formula & space group & method & calculated E$_g$ [eV] \\
\hline
InGa3P2Bi2 & Amm2 & TASK & 0.00 \\